crystal	symmetry	case	functional	remark	result
CrCo3Te4	P-43m	-	MGGAC	-	DOS within ~0.2 eV of E_F 0.560 states/eV per atom; electron spin polarization in an energy window around E_F 47.03 %; maximum site-projected spin moment 2.609 μ_B
monoclinic Fe5Si (iron silicide)	C2/m	spin-unpolarized	r²SCAN+rVV10	-	DOS within ~0.2 eV of E_F 1.499 states/eV per atom
hexagonal Y-Pd-Tl compound YPd2Tl3	P6/mmm	-	MN12-L	-	DOS within ~0.2 eV of E_F 0.489 states/eV per atom
monoclinic Hf4FeCuP2 (hafnium iron copper phosphide)	Pm	-	HSE06	-	DOS within ~0.2 eV of E_F 0.377 states/eV per atom
tetragonal Ni5GaP (nickel gallium phosphide)	P4/mmm	under biaxial strain of -0.8% in the (100) plane	LDA	-	DOS within ~0.2 eV of E_F 0.171 states/eV per atom; strain-induced change in total energy 1.532 meV atom⁻¹; average in-plane normal stress (+ tensile, − compressive) -2.877 GPa
orthorhombic Fe-Pt compound Fe7Pt	Cmmm	(010) plane strained biaxially by +2%, remaining dimensions unchanged	PBEsol	-	DOS within ~0.2 eV of E_F 0.981 states/eV per atom; electron spin polarization in an energy window around E_F 4.02 %; maximum site-projected spin moment 2.661 μ_B; average in-plane normal stress (+ tensile, − compressive) 8.592 GPa
tetragonal Sc-Pt-Cu compound Sc2PtCu2	I4/mmm	under uniaxial strain of -1.6% in the [110] direction	vdW-DF-C09	-	DOS within ~0.2 eV of E_F 0.392 states/eV per atom
ErZrBi	P4/nmm	at 3 GPa	PBEsol	doubtful: the cells may be in different spin or electronic states, so their differences needn't come from the stated change	DOS within ~0.2 eV of E_F 3.304 states/eV per atom; electron spin polarization in an energy window around E_F -80.26 %; maximum site-projected spin moment 2.423 μ_B